DFT results

With rev-vdW-DF2, we obtain for the elementary step Al(N(CH3)2)2* + TiF4* → Al(N(CH3)2)2F* + TiF3* on γ-TiAl(110) with Al termination a stretched Ti-F bond length in the TS geometry (bond breaking) of 2.50 Å, a transition-state Al–F distance for the bond being formed of 2.10 Å, an absolute value of the transition-state imaginary frequency, frozen slab of 133 1/cm, a net Bader charge of the adsorbate at the transition state of -2.76 e and a zero-point energy correction to the forward activation energy of -0.01 eV. Calculations on the reaction of adsorbed TiF4 with adsorbed H to form adsorbed TiF3 and adsorbed HF on the Si-terminated (111) surface of TiSi2 in the C54 structure with rev-vdW-DF2 (remark: the saddle is only one stage's, and another may be higher; DFT didn't follow the whole path) yield a stretched Ti-F bond length in the TS geometry (bond breaking) of 2.07 Å, a transition-state F–H distance for the bond being formed of 1.16 Å, an absolute value of the transition-state imaginary frequency, frozen slab of 647 1/cm, a net Bader charge of the adsorbate at the transition state of -0.10 e and a zero-point energy correction to the forward activation energy of -0.09 eV.